Computed values

Calculations on ordered Al0.5Ga0.5N in No. 123 with PET-OMat-S (machine-learned potential) yield an AlN–GaN mixing energy (Fm-3m endmembers as reference) of 38.27 meV per atom.
Calculations on ordered Al0.25Ga0.75N in No. 221 with DFT (PBE) (remark: doubtful: it includes the strain energy of another functional's geometry) yield an AlN–GaN mixing energy (Fm-3m endmembers as reference) of 27.47 meV per atom.